tetragonal Cu2MgHfTe4 (space group #111) by HSE06 with spin-orbit coupling → excess of the least direct gap over the band gap by HSE06 with spin-orbit coupling 0.23 eV, narrowing of HSE06's band gap by spin-orbit coupling 0.06 eV
cubic Ba2ScPaO6 (space group #225) by HSE06 → calculated band gap 5.4 eV
monoclinic B4C (space group #8) by HSE06 → calculated band gap 3.8 eV [expt.: B4C (R-3m): band gap 2.09 eV (optical measurements)]
tetragonal ordered Mg0.75Cd0.25Te (space group #115) by HSEsol → magnetic moment 0.0 μB/atom
ZnZr4N3 (space group P63/mmc) by r2SCAN → volume 14 Å³/atom
Li10Lu10O19 (space group P21/m) by r2SCAN → formation energy -3.1 eV/atom
orthorhombic SrTaO2N (space group #63) by r2SCAN+rVV10 → magnetic moment 0.0 μB/atom
TlScHf2N2 (space group P63/mmc), (10-10) surface by LDA → work function 3.8 eV